[rev-vdW-DF2] InN in F-43m: aggregate shear-wave velocity VS = 2.795 km/s, elastic Debye temperature θD = 368.3 K [observed: InN (P63mc): Debye temperature = 674 K (300 K)]
[DFT (r2SCAN)] ordered GaP0.5As0.5 in Pmn2_1: aggregate shear-wave velocity VS = 3.338 km/s, elastic Debye temperature θD = 396.4 K